First-principles data

Q: What does mBEEF give for gold on the manganese site (Au_Mn) in tau-MnAl (space group P4/mmm, tetragonal) (on 1 of 16 sublattice sites) (remark: doubtful: it includes the strain energy of another functional's geometry)?
A: The substitution energy E_sub is -0.33 eV.